DFT results

Crystal & Case & Theory & Shortest O–Mo bond length between adsorbate and surface [angstrom] & d(C–H) in the adsorbate [angstrom] & d(C–O) in the adsorbate [angstrom] \\
\hline
CH₃O on Cp-precovered Mo(110) (2.3 Cp/nm²) & simulation cell of 1.75 nm² in the surface plane & rev-vdW-DF2 & 2.14 & 1.10 & 1.43 \\